Relaxed structures from a DFT study of CCCHO adsorbed on Ir(100)

They can include metastable forms and reference structures, such as a clean host or a free molecule. Learned potentials proposed many of the starting structures, and made any amorphous part.

A slab (C3HIr80O), relaxed in rev-vdW-DF2 with the first 48 atoms held:
85
Lattice="10.9144 0 0 0 10.9144 0 0 0 25" pbc="T T F"
Ir 0 0 6
Ir 2.729 0 6
Ir 5.457 0 6
Ir 8.186 0 6
Ir 0 2.729 6
Ir 2.729 2.729 6
Ir 5.457 2.729 6
Ir 8.186 2.729 6
Ir 0 5.457 6
Ir 2.729 5.457 6
Ir 5.457 5.457 6
Ir 8.186 5.457 6
Ir 0 8.186 6
Ir 2.729 8.186 6
Ir 5.457 8.186 6
Ir 8.186 8.186 6
Ir 1.364 1.364 7.929
Ir 4.093 1.364 7.929
Ir 6.822 1.364 7.929
Ir 9.55 1.364 7.929
Ir 1.364 4.093 7.929
Ir 4.093 4.093 7.929
Ir 6.822 4.093 7.929
Ir 9.55 4.093 7.929
Ir 1.364 6.822 7.929
Ir 4.093 6.822 7.929
Ir 6.822 6.822 7.929
Ir 9.55 6.822 7.929
Ir 1.364 9.55 7.929
Ir 4.093 9.55 7.929
Ir 6.822 9.55 7.929
Ir 9.55 9.55 7.929
Ir 0 0 9.859
Ir 2.729 0 9.859
Ir 5.457 0 9.859
Ir 8.186 0 9.859
Ir 0 2.729 9.859
Ir 2.729 2.729 9.859
Ir 5.457 2.729 9.859
Ir 8.186 2.729 9.859
Ir 0 5.457 9.859
Ir 2.729 5.457 9.859
Ir 5.457 5.457 9.859
Ir 8.186 5.457 9.859
Ir 0 8.186 9.859
Ir 2.729 8.186 9.859
Ir 5.457 8.186 9.859
Ir 8.186 8.186 9.859
Ir 1.365 1.358 11.817
Ir 4.092 1.36 11.813
Ir 6.821 1.365 11.821
Ir 9.552 1.373 11.813
Ir 1.353 4.086 11.806
Ir 4.097 4.084 11.809
Ir 6.836 4.099 11.848
Ir 1.366 6.821 11.804
Ir 4.083 6.812 11.798
Ir 6.812 6.806 11.82
Ir 9.555 6.819 11.808
Ir 6.818 9.543 11.793
Ir 1.373 9.557 11.817
Ir 4.092 9.563 11.81
Ir 9.561 9.569 11.807
Ir 9.524 4.114 11.861
Ir 0.005 0.006 13.642
Ir 2.733 0.003 13.642
Ir 0.002 2.726 13.64
Ir 2.725 2.727 13.635
Ir 5.444 2.718 13.64
Ir 2.712 5.447 13.631
Ir 5.403 5.434 13.635
Ir 0.024 5.457 13.644
Ir 0.037 8.184 13.623
Ir 2.731 8.181 13.625
Ir 8.188 2.701 13.656
Ir 8.162 5.471 13.739
Ir 5.369 8.136 13.705
Ir 8.316 8.179 13.679
Ir 5.461 10.889 13.749
Ir 8.189 10.902 13.745
C 6.824 9.849 14.818
C 6.759 8.461 15.146
O 7.614 6.195 15.616
C 7.757 7.53 15.672
H 8.441 7.889 16.457

A slab (C3HIr80O), relaxed in rev-vdW-DF2 with the first 48 atoms held:
85
Lattice="10.9144 0 0 0 10.9144 0 0 0 25" pbc="T T F"
Ir 0 0 6
Ir 2.729 0 6
Ir 5.457 0 6
Ir 8.186 0 6
Ir 0 2.729 6
Ir 2.729 2.729 6
Ir 5.457 2.729 6
Ir 8.186 2.729 6
Ir 0 5.457 6
Ir 2.729 5.457 6
Ir 5.457 5.457 6
Ir 8.186 5.457 6
Ir 0 8.186 6
Ir 2.729 8.186 6
Ir 5.457 8.186 6
Ir 8.186 8.186 6
Ir 1.364 1.364 7.929
Ir 4.093 1.364 7.929
Ir 6.822 1.364 7.929
Ir 9.55 1.364 7.929
Ir 1.364 4.093 7.929
Ir 4.093 4.093 7.929
Ir 6.822 4.093 7.929
Ir 9.55 4.093 7.929
Ir 1.364 6.822 7.929
Ir 4.093 6.822 7.929
Ir 6.822 6.822 7.929
Ir 9.55 6.822 7.929
Ir 1.364 9.55 7.929
Ir 4.093 9.55 7.929
Ir 6.822 9.55 7.929
Ir 9.55 9.55 7.929
Ir 0 0 9.859
Ir 2.729 0 9.859
Ir 5.457 0 9.859
Ir 8.186 0 9.859
Ir 0 2.729 9.859
Ir 2.729 2.729 9.859
Ir 5.457 2.729 9.859
Ir 8.186 2.729 9.859
Ir 0 5.457 9.859
Ir 2.729 5.457 9.859
Ir 5.457 5.457 9.859
Ir 8.186 5.457 9.859
Ir 0 8.186 9.859
Ir 2.729 8.186 9.859
Ir 5.457 8.186 9.859
Ir 8.186 8.186 9.859
Ir 1.363 1.368 11.818
Ir 4.092 1.355 11.815
Ir 6.823 1.369 11.822
Ir 9.549 1.366 11.815
Ir 1.359 4.084 11.815
Ir 4.077 4.065 11.794
Ir 6.82 4.102 11.793
Ir 9.554 4.085 11.814
Ir 1.364 6.824 11.801
Ir 4.088 6.835 11.802
Ir 6.816 6.837 11.82
Ir 9.551 6.828 11.805
Ir 9.534 9.542 11.839
Ir 1.368 9.557 11.806
Ir 6.825 9.557 11.837
Ir 4.12 9.536 11.851
Ir 0.006 0.005 13.639
Ir 2.726 0.002 13.64
Ir 5.455 0.012 13.649
Ir 8.195 0.025 13.646
Ir 0.001 2.725 13.644
Ir 2.728 2.721 13.641
Ir 0.023 5.461 13.626
Ir 2.707 5.455 13.618
Ir 0.028 8.192 13.635
Ir 2.708 8.187 13.639
Ir 5.465 2.747 13.742
Ir 5.318 5.46 13.655
Ir 8.289 5.495 13.715
Ir 5.423 8.17 13.706
Ir 8.252 8.21 13.698
Ir 8.189 2.755 13.753
C 6.83 3.816 14.822
C 6.666 5.199 15.123
O 7.004 7.615 15.34
C 7.449 6.324 15.565
H 8.144 6.258 16.411

A slab (C3HIr80O), relaxed in rev-vdW-DF2 with the first 48 atoms held:
85
Lattice="10.9144 0 0 0 10.9144 0 0 0 25" pbc="T T F"
Ir 0 0 6
Ir 2.729 0 6
Ir 5.457 0 6
Ir 8.186 0 6
Ir 0 2.729 6
Ir 2.729 2.729 6
Ir 5.457 2.729 6
Ir 8.186 2.729 6
Ir 0 5.457 6
Ir 2.729 5.457 6
Ir 5.457 5.457 6
Ir 8.186 5.457 6
Ir 0 8.186 6
Ir 2.729 8.186 6
Ir 5.457 8.186 6
Ir 8.186 8.186 6
Ir 1.364 1.364 7.929
Ir 4.093 1.364 7.929
Ir 6.822 1.364 7.929
Ir 9.55 1.364 7.929
Ir 1.364 4.093 7.929
Ir 4.093 4.093 7.929
Ir 6.822 4.093 7.929
Ir 9.55 4.093 7.929
Ir 1.364 6.822 7.929
Ir 4.093 6.822 7.929
Ir 6.822 6.822 7.929
Ir 9.55 6.822 7.929
Ir 1.364 9.55 7.929
Ir 4.093 9.55 7.929
Ir 6.822 9.55 7.929
Ir 9.55 9.55 7.929
Ir 0 0 9.859
Ir 2.729 0 9.859
Ir 5.457 0 9.859
Ir 8.186 0 9.859
Ir 0 2.729 9.859
Ir 2.729 2.729 9.859
Ir 5.457 2.729 9.859
Ir 8.186 2.729 9.859
Ir 0 5.457 9.859
Ir 2.729 5.457 9.859
Ir 5.457 5.457 9.859
Ir 8.186 5.457 9.859
Ir 0 8.186 9.859
Ir 2.729 8.186 9.859
Ir 5.457 8.186 9.859
Ir 8.186 8.186 9.859
Ir 1.369 1.359 11.813
Ir 4.093 1.369 11.82
Ir 6.817 1.359 11.813
Ir 9.55 1.351 11.816
Ir 1.363 4.102 11.826
Ir 4.093 4.092 11.83
Ir 6.823 4.102 11.826
Ir 9.55 4.087 11.803
Ir 1.371 6.828 11.806
Ir 4.093 6.816 11.818
Ir 6.815 6.828 11.806
Ir 9.55 6.828 11.813
Ir 1.365 9.546 11.814
Ir 4.093 9.549 11.813
Ir 6.821 9.546 11.814
Ir 9.55 9.545 11.82
Ir 2.726 2.722 13.638
Ir 5.46 2.722 13.638
Ir 2.727 5.464 13.642
Ir 5.459 5.464 13.642
Ir 0.009 8.187 13.638
Ir 2.73 8.185 13.637
Ir 5.455 8.185 13.637
Ir 8.177 8.187 13.638
Ir 0.008 10.9 13.635
Ir 2.731 10.91 13.637
Ir 5.455 10.91 13.637
Ir 8.178 10.9 13.635
Ir 0.017 2.684 13.708
Ir 8.169 2.684 13.709
Ir 0.009 5.467 13.736
Ir 8.177 5.466 13.736
C 9.55 4.532 14.829
C 9.55 3.172 15.222
H 9.551 1.399 16.509
C 9.551 2.515 16.556
O 9.552 3.138 17.596

A slab (C3HIr80O), relaxed in rev-vdW-DF2 with the first 48 atoms held:
85
Lattice="10.9144 0 0 0 10.9144 0 0 0 25" pbc="T T F"
Ir 0 0 6
Ir 2.729 0 6
Ir 5.457 0 6
Ir 8.186 0 6
Ir 0 2.729 6
Ir 2.729 2.729 6
Ir 5.457 2.729 6
Ir 8.186 2.729 6
Ir 0 5.457 6
Ir 2.729 5.457 6
Ir 5.457 5.457 6
Ir 8.186 5.457 6
Ir 0 8.186 6
Ir 2.729 8.186 6
Ir 5.457 8.186 6
Ir 8.186 8.186 6
Ir 1.364 1.364 7.929
Ir 4.093 1.364 7.929
Ir 6.822 1.364 7.929
Ir 9.55 1.364 7.929
Ir 1.364 4.093 7.929
Ir 4.093 4.093 7.929
Ir 6.822 4.093 7.929
Ir 9.55 4.093 7.929
Ir 1.364 6.822 7.929
Ir 4.093 6.822 7.929
Ir 6.822 6.822 7.929
Ir 9.55 6.822 7.929
Ir 1.364 9.55 7.929
Ir 4.093 9.55 7.929
Ir 6.822 9.55 7.929
Ir 9.55 9.55 7.929
Ir 0 0 9.859
Ir 2.729 0 9.859
Ir 5.457 0 9.859
Ir 8.186 0 9.859
Ir 0 2.729 9.859
Ir 2.729 2.729 9.859
Ir 5.457 2.729 9.859
Ir 8.186 2.729 9.859
Ir 0 5.457 9.859
Ir 2.729 5.457 9.859
Ir 5.457 5.457 9.859
Ir 8.186 5.457 9.859
Ir 0 8.186 9.859
Ir 2.729 8.186 9.859
Ir 5.457 8.186 9.859
Ir 8.186 8.186 9.859
Ir 1.364 1.361 11.82
Ir 4.094 1.381 11.821
Ir 6.824 1.363 11.826
Ir 9.549 1.354 11.824
Ir 1.381 4.088 11.811
Ir 6.822 4.086 11.839
Ir 9.555 4.078 11.806
Ir 1.363 6.82 11.809
Ir 4.086 6.805 11.81
Ir 6.823 6.794 11.813
Ir 9.552 6.819 11.807
Ir 6.824 9.548 11.778
Ir 1.356 9.557 11.818
Ir 4.072 9.586 11.794
Ir 9.55 9.56 11.817
Ir 4.13 4.117 11.874
Ir 0.001 0 13.646
Ir 2.725 0.006 13.643
Ir 0.005 2.726 13.64
Ir 2.727 2.726 13.645
Ir 8.198 2.716 13.645
Ir 0.012 5.45 13.63
Ir 8.242 5.429 13.622
Ir 2.707 5.462 13.649
Ir 0.004 8.18 13.631
Ir 2.716 8.189 13.62
Ir 5.379 8.192 13.592
Ir 5.462 2.711 13.662
Ir 8.231 8.125 13.695
Ir 5.467 10.892 13.736
Ir 5.457 5.491 13.756
Ir 8.179 10.873 13.757
C 6.826 9.798 14.834
C 6.685 8.414 15.147
O 6.207 6.174 15.79
C 6.668 7.321 16.079
H 7.083 7.446 17.094

A slab (C3HIr80O), relaxed in rev-vdW-DF2 with the first 48 atoms held:
85
Lattice="10.9144 0 0 0 10.9144 0 0 0 25" pbc="T T F"
Ir 0 0 6
Ir 2.729 0 6
Ir 5.457 0 6
Ir 8.186 0 6
Ir 0 2.729 6
Ir 2.729 2.729 6
Ir 5.457 2.729 6
Ir 8.186 2.729 6
Ir 0 5.457 6
Ir 2.729 5.457 6
Ir 5.457 5.457 6
Ir 8.186 5.457 6
Ir 0 8.186 6
Ir 2.729 8.186 6
Ir 5.457 8.186 6
Ir 8.186 8.186 6
Ir 1.364 1.364 7.929
Ir 4.093 1.364 7.929
Ir 6.822 1.364 7.929
Ir 9.55 1.364 7.929
Ir 1.364 4.093 7.929
Ir 4.093 4.093 7.929
Ir 6.822 4.093 7.929
Ir 9.55 4.093 7.929
Ir 1.364 6.822 7.929
Ir 4.093 6.822 7.929
Ir 6.822 6.822 7.929
Ir 9.55 6.822 7.929
Ir 1.364 9.55 7.929
Ir 4.093 9.55 7.929
Ir 6.822 9.55 7.929
Ir 9.55 9.55 7.929
Ir 0 0 9.859
Ir 2.729 0 9.859
Ir 5.457 0 9.859
Ir 8.186 0 9.859
Ir 0 2.729 9.859
Ir 2.729 2.729 9.859
Ir 5.457 2.729 9.859
Ir 8.186 2.729 9.859
Ir 0 5.457 9.859
Ir 2.729 5.457 9.859
Ir 5.457 5.457 9.859
Ir 8.186 5.457 9.859
Ir 0 8.186 9.859
Ir 2.729 8.186 9.859
Ir 5.457 8.186 9.859
Ir 8.186 8.186 9.859
Ir 6.802 1.335 11.844
Ir 1.363 1.384 11.809
Ir 4.097 1.362 11.828
Ir 9.535 1.367 11.812
Ir 4.092 4.094 11.835
Ir 6.824 4.07 11.804
Ir 9.562 4.089 11.81
Ir 1.368 6.818 11.821
Ir 4.096 6.809 11.826
Ir 6.826 6.814 11.799
Ir 9.554 6.817 11.805
Ir 6.826 9.547 11.807
Ir 1.339 9.573 11.785
Ir 4.091 9.556 11.806
Ir 9.54 9.554 11.81
Ir 1.397 4.129 11.862
Ir 2.669 0.027 13.632
Ir 10.898 0.008 13.63
Ir 2.724 2.727 13.65
Ir 5.458 2.713 13.647
Ir 8.188 2.727 13.639
Ir 10.909 2.729 13.639
Ir 5.515 5.418 13.614
Ir 8.199 5.447 13.628
Ir 10.892 5.463 13.646
Ir 2.649 8.232 13.639
Ir 8.203 8.176 13.627
Ir 10.907 8.193 13.623
Ir 8.192 10.907 13.645
Ir 5.545 8.082 13.742
Ir 2.726 5.49 13.765
Ir 5.426 10.907 13.804
C 4.667 9.547 14.951
C 3.959 8.35 15.191
O 3.423 6.106 15.783
C 3.971 7.212 16.077
H 4.468 7.273 17.06
